Pb6S3SeTe2 (C2/m, #12), -1.6% [100] uniaxial strain by DFT (PBE) => lattice parameter a 14.37 Å, cell length b 4.431 Å, c 12.46 Å, D_calc 7.709 g/cc, mean nearest-neighbour (NN) spacing 3.045 Å, minimum first-shell coordination distance d_min of Te 3.215 Å
Ru3PtNi3Ge4 (P3m1), -1.5% biaxial strain in the (0001) plane by DFT (PBEsol) => lattice parameter a 3.949 Å, c 11.03 Å, D_calc 10.75 g/cc, mean nearest-neighbour (NN) spacing 2.401 Å, minimum first-shell coordination distance d_min of Ge 2.282 Å, longest Ge–neighbour distance in the first coordination sphere 2.807 Å